Simulation summary

Compound; Space group; Functional; Elastic constant (C11) [GPa]; Elastic constant (C12) [GPa]; Elastic constant (C13) [GPa]; Elastic constant (C33) [GPa]; Elastic constant (C44) [GPa]; Elastic constant (C15) [GPa]
ScCrNbO6; P-31c; r²SCAN+U; 317; 200; 122; 215; 71.5; 52.0